First-principles data

Crystal & System & Theory & Remark & Result \\
\hline
pristine Ru(0001) & band of the Mo-F stretch of F bonded to Mo (one mode per cell) at the reacting site after the step MoF6 → MoF5* + F*, simulation cell of 1.0 nm² & DFT-PBEsol & the product may have lower forms & ⟨d⟩ of the stretching bonds 1.839 Å \\
clean Ge(001)-2×1 & band of the antisymmetric Si-H stretch of SiH3 bonded to Si (one mode per cell) at the reacting site after the step Si2H6(g) → Si2H5* + H* (at neighbouring atoms of two dimers in one row (bare Ge and bare Ge)), 2.6 nm² cell & r2SCAN+rVV10 & the product may have lower forms & ⟨d⟩ of the stretching bonds 1.484 Å; k$_{∥}$ (Cartesian, interatomic, along the bond) 16.7 eV/Å² \\
hydroxylated m-HfO$_{2}$($\bar{1}$11) surface (OH coverage: 2.3 nm⁻² terminal, 2.3 nm⁻² bridging) & band of the Mo-C stretch of C bonded to Mo and O (one mode per cell) at the reacting site after the step Mo(CO)6 → Mo(CO)5* + CO, simulation cell of 1.3 nm² & rev-vdW-DF2 & the product may have lower forms & ⟨d⟩ of the stretching bonds 1.978 Å \\
Cl-covered Si(110) & band of the Si-Cl stretch of Cl bonded to Si (one mode per cell) at the reacting site before the step H(g) + Cl* → HCl(g) (at a surface Si atom), 1.3 nm² cell & r2SCAN+rVV10 & - & ⟨d⟩ of the stretching bonds 2.047 Å; k$_{∥}$ (Cartesian, interatomic, along the bond) 15.4 eV/Å² \\
AlN(10$\bar{1}$0) with 1 ML NH$_{2}$ atop surface Al and 1 ML H atop surface N (one per site) & band of the antisymmetric N-H stretch of weakly hydrogen-bonded NH2 bonded to Al (4 modes per cell) at the reacting site before the step N-H* + Hf(NMe2)4 → N-Hf(NMe2)3* + HNMe2, simulation cell of 0.9 nm² & rev-vdW-DF2 & - & ⟨d⟩ of the stretching bonds 1.023 Å \\
α-cristobalite SiO2(101) with 4.9 single silanols per nm² & band of the O-H stretch of hydrogen-bonded OH bonded to Si (one mode per cell) at the reacting site after the step Hf-O-H* + HfCl4 → Hf-O-HfCl3* + HCl (earlier: HfCl4 binds at O-H and loses Cl as HCl, then H2O replaces the grafted group's Cl with OH, releasing HCl (three times)), 1.6 nm² cell & r2SCAN+rVV10 & the product may have lower forms & ⟨d⟩ of the stretching bonds 0.973 Å; k$_{∥}$ (Cartesian, interatomic, along the bond) 43.9 eV/Å²; H-bond length d(H···O) 1.90 Å \\
fluorinated α-Al2O3(0001), with 15.3 bridging F per nm² & band of the Al-F stretch of F bonded to two Al (mixed with the skeletal bend at Al bonded to three F and three O; motion of the slab's own bonds; 20 modes per cell), simulation cell of 1.4 nm² & r2SCAN+rVV10 & - & ⟨d⟩ of the stretching bonds 1.758 Å; k$_{∥}$ (Cartesian, interatomic, along the bond) 12.7 eV/Å²; share of the assigned vibration in the band 52 % \\
β-Si3N4(0001) with 6.0 NH2 and 6.0 NH per nm² & band of the symmetric C-H stretch of CH2 bonded to two C (mixed with the symmetric C-H stretch of CH3 bonded to C; one mode per cell) at the reacting site after the step N-H* + Si(nPr)Cl3 → N-Si(nPr)Cl2* + HCl, 1.5 nm² cell & r2SCAN+rVV10 & the product may have lower forms & ⟨d⟩ of the stretching bonds 1.097 Å; k$_{∥}$ (Cartesian, interatomic, along the bond) 28.7 eV/Å²; share of the assigned vibration in the band 54 % \\
clean Si0.25Ge0.75(001)-2×1 & band of the Ge-H stretch of GeH3 bonded to Si (one mode per cell) at the reacting site after the step GeH4(g) → GeH3* + H* (at the two atoms of one dimer (bare Si and bare Si)), simulation cell of 2.5 nm² & rev-vdW-DF2 & the product may have lower forms & ⟨d⟩ of the stretching bonds 1.543 Å \\
hydroxylated bixbyite In$_{2}$O$_{3}$(111) surface with 3.4 bridging OH/nm² & band of the Mo-Cl stretch of Cl bonded to Mo (mixed with the skeletal bend at Mo bonded to Cl and three O; one mode per cell) at the reacting site after the step O-H* + MoO2Cl2 → O-MoO2Cl* + HCl, simulation cell of 1.8 nm² & r2SCAN+rVV10 & the product may have lower forms & ⟨d⟩ of the stretching bonds 2.264 Å; k$_{∥}$ (Cartesian, interatomic, along the bond) 16.4 eV/Å²; share of the assigned vibration in the band 70 % \\